r²SCAN gives Y4RhSe3 in Cmcm a formation enthalpy of -1.62 eV per atom.
r²SCAN predicts that Zn₂₃Be₂S₂₄ in P1 has a formation enthalpy of -0.94 eV per atom.
r²SCAN gives Sc₄S₄Br in I4/m a formation enthalpy of -2.10 eV per atom.
r²SCAN gives Ag₁₂RuO₄(PO₄)₃ in F222 a formation enthalpy of -1.00 eV per atom.